First-principles data

[PBEsol] intermetallic Hf₃NbRu₂ (I4̄m2, no. 119): ρ = 13.10 g cm⁻³, nearest-neighbor distance averaged over all atoms = 2.798 Å, lattice parameter along the a axis = 4.515 Å, lattice constant c = 20.66 Å, mean Hf–neighbor distance (8 nearest neighbors) = 2.883 Å, mean Nb–neighbor distance (8 nearest neighbors) = 2.868 Å
[HSE06] HfSc3Ir2 (Fmm2), on the lattice of HfSc3Co2: lowest zone-center optical phonon frequency (negative if imaginary) = 102.5 1/cm